Computed values

Crystal	Space group	Method	Calculated bandgap [eV]
Ag2HfTe3	C2/m	HSE06 hybrid DFT	1.1